Simulation summary

We ran PBEsol ΔSCF on r2SCAN+rVV10 geometries on a Si atom (in a molecule with no bond to the surface; bonded to H and 3 N) of intact adsorbed SiH(NMe2)3 on amorphous SiO2 surface with OH at an areal density of 4.1 nm⁻² (coverage 0.69 per nm²) (remark: its lab check passed, but had no case like this; one small patch, and a learned potential made the glass; the surface is metastable, as it has a lower form) and found that its Si 2p3/2 BE (vs. E_vac of the adsorbate-free surface, one-point calibration to experiment) is 106.62 eV and its ΔE_B(Si 2p3/2) relative to the substrate line is -1.96 eV.

We ran PBEsol ΔSCF on r2SCAN+rVV10 geometries on a Si atom (in SiH2; bonded to 2 H, and to 2 Ru of the surface) of reacted SiH4 (split into SiH2 (on Ru) and 2 × H (on Ru)) on clean RuAl(110) surface (coverage 1.00 per nm²) (remark: its lab check passed, but had no case like this; other products may be lower) and found that its binding energy of the Si 2p3/2 photoemission line (zero at the Fermi level, calibrated using one measured line) is 98.86 eV.

We ran PBEsol ΔSCF on r2SCAN+rVV10 geometries on a surface Si atom (bonded to 4 N, and to N of the adsorbate; 1.7 Å below the adsorbate-free surface's top heavy atom) beside intact adsorbed N2H4 on amorphous Si3N4 bearing 4.3 NH2 groups and 4.3 NH groups per square nanometer (coverage 0.86 per nm²) (remark: its lab check passed, but had no case like this; one small patch, and a learned potential made the glass; the surface is metastable, as it has a lower form) and found that its Si 2p3/2 BE (vs. E_vac of the adsorbate-free surface, one-point calibration to experiment) is 105.26 eV and its ΔE_B(Si 2p3/2) relative to the substrate line is 0.15 eV.

We ran RPBE ΔSCF on r2SCAN+rVV10 geometries on a surface Si atom (bonded to 2 Ni and 2 Si, and to O of the adsorbate; 0.4 Å above the adsorbate-free surface's top heavy atom) beside intact adsorbed NO on pristine (010) facet of Pnma NiSi (smallest lattice constant b) (coverage 0.89 per nm²) (remark: its lab check passed, but had no case like this; the thin slab distorts; the surface is metastable, as it has a lower form; at best metastable, as a reacted form is lower) and found that its binding energy of the Si 2p3/2 photoemission line (zero at the Fermi level, calibrated using one measured line) is 99.88 eV and its ΔE_B(Si 2p3/2) relative to the substrate line is 0.21 eV.

When a surface Si atom (bonded to H and 3 Si; 0.9 Å below the adsorbate-free surface's top heavy atom) beside reacted NF3 (split into F2N (on Si) and F (on Si)) on hydrogen-passivated Si(111) surface with one H per outermost Si atom (coverage 0.87 per nm²) is calculated with PBEsol ΔSCF on r2SCAN+rVV10 geometries (remark: other products may be lower), the Si 2p3/2 BE (vs. E_vac of the adsorbate-free surface, one-point calibration to experiment) is 104.23 eV and the ΔE_B(Si 2p3/2) relative to the substrate line is 0.10 eV.

We ran r2SCAN ΔSCF on r2SCAN+rVV10 geometries on a surface Si atom (bonded to 3 Si and 4 Ti, and to O of the adsorbate; level with the adsorbate-free surface's top heavy atom) beside intact adsorbed EtCOOH on bare C54-TiSi2(001) (coverage 0.64 per nm²) (remark: its lab check passed, but had no case like this; the thin slab distorts; the surface is metastable, as it has a lower form; a bond of the surface opens) and found that its binding energy of the Si 2p3/2 photoemission line (zero at the Fermi level, calibrated using one measured line) is 99.81 eV, its ΔE_B(Si 2p3/2) relative to the substrate line is 0.84 eV, its initial-state component of the Si 2p3/2 binding energy shift with respect to the substrate line is 0.80 eV and its ΔBE_final(Si 2p3/2) vs. substrate peak is 0.04 eV.

We ran r2SCAN ΔSCF on r2SCAN+rVV10 geometries on a surface Si atom (bonded to 3 Co and 3 Si, and to C of the adsorbate; level with the adsorbate-free surface's top heavy atom) beside intact adsorbed acetylacetone (enol) on bare CoSi2(111), ending in a Si-Co-Si trilayer (coverage 0.91 per nm²) (remark: its lab check passed, but had no case like this) and found that its binding energy of the Si 2p3/2 photoemission line (zero at the Fermi level, calibrated using one measured line) is 99.28 eV, its ΔE_B(Si 2p3/2) relative to the substrate line is -0.11 eV, its initial-state component of the Si 2p3/2 binding energy shift with respect to the substrate line is 0.01 eV and its ΔBE_final(Si 2p3/2) vs. substrate peak is -0.12 eV.

We ran RPBE ΔSCF on r2SCAN+rVV10 geometries on a Si atom (in C6H14NSi; bonded to N, and to 3 Ru of the surface) of reacted SiH3(NiPr2) (split into C6H14NSi (on Ru) and 3 × H (on Ru)) on uncovered (0001) face of ruthenium (coverage 0.99 per nm²) (remark: its lab check passed, but had no case like this; other products may be lower) and found that its binding energy of the Si 2p3/2 photoemission line (zero at the Fermi level, calibrated using one measured line) is 99.18 eV.

When a surface Si atom (bonded to Si and Ge, and to 2 F of the adsorbate; level with the adsorbate-free surface's top heavy atom) beside reacted SF6 (split into F4S (with no bond to the surface) and 2 × F (on Si)) on Si0.5Ge0.5(100)(2×1) surface with one hydrogen atom bonded to each end of every dimer (coverage 0.82 per nm²) is calculated with HSE06 ΔSCF on r2SCAN+rVV10 geometries (remark: its lab check passed, but had no case like this; one random arrangement of the alloy; other products may be lower), the Si 2p3/2 BE (vs. E_vac of the adsorbate-free surface, one-point calibration to experiment) is 106.29 eV and the ΔE_B(Si 2p3/2) relative to the substrate line is 2.28 eV.

When a Si atom (in SiH3; bonded to 3 H, and to O of the surface) of reacted SiH3Cl (split into SiH3 (on O) and Cl (on Al)) on bare, unpassivated (0001) surface of the α polymorph of Al2O3 (coverage 0.73 per nm²) is calculated with HSE06 ΔSCF on r2SCAN+rVV10 geometries (remark: its lab check passed, but had no case like this; other products may be lower), the Si 2p3/2 BE (vs. E_vac of the adsorbate-free surface, one-point calibration to experiment) is 106.46 eV.

We ran r2SCAN ΔSCF on r2SCAN+rVV10 geometries on a Si atom (in C6H15O3Si; bonded to 3 O, and to O of the surface) of reacted Si(OEt)4 (split into C6H15O3Si (on Mo and O) and C2H5O (on Mo)) on Mo(110), with half a layer of O in threefold hollows (2×1) (coverage 0.89 per nm²) (remark: its lab check passed, but had no case like this; other products may be lower) and found that its binding energy of the Si 2p3/2 photoemission line (zero at the Fermi level, calibrated using one measured line) is 102.55 eV.

When a Si atom (bonded to 2 N and 2 C) of gaseous bis(dimethylamino)dimethylsilane (SiMe2(NMe2)2) (isolated molecule) is calculated with r2SCAN ΔSCF on r2SCAN+rVV10 geometries, the Si 2p3/2 binding energy (referenced to the vacuum level, calibrated to one measured line) is 105.94 eV, the XPS chemical shift of Si 2p3/2 vs. Si bonded to 4 H in SiH4(g) is -1.16 eV, the ΔBE_initial(Si 2p3/2) vs. Si bonded to 4 H in SiH4(g) is -0.50 eV and the final-state effect on the Si 2p3/2 core-electron binding energy shift from Si bonded to 4 H in gaseous SiH4 is -0.66 eV.

We ran r2SCAN ΔSCF on r2SCAN+rVV10 geometries on a Si atom (in H4NSi2; bonded to H and N, and to 2 N of the surface) of reacted trisilylamine (split into SiH2 (on N and Ta), 3 × H (on Ta) and H4NSi2 (on N and Ta)) on uncovered, distorted (100) face of TaN in its cubic phase (coverage 0.65 per nm²) (remark: its lab check passed, but had no case like this; the thin slab distorts; the surface is metastable, as it has a lower form; the slab is probably too thin, so it may be 0.4 eV off; other products may be lower) and found that its binding energy of the Si 2p3/2 photoemission line (zero at the Fermi level, calibrated using one measured line) is 101.35 eV.